We ran r2SCAN meta-GGA on Ti4GeC3 MAX phase and found that its C11 is 413 GPa, its C12 is 99.7 GPa, its C13 is 102 GPa, its C33 is 374 GPa and its C44 is 154 GPa.